formula, case, functional, mean bond length from Ag to the ligand's ring N [Å], mean bond length from Ag to water [Å], number of hydrogen bonds donated to the outer waters, number of hydrogen bonds accepted from the outer waters
aqueous [Ag(CH2N5)(H2O)], "linear, singlet, ligand bound by 1 ring N; ligand, in any protonation state: 5-aminotetrazolate", B3LYP-D4/C-PCM with 12 explicit outer waters, 2.097, 2.148, 3, 4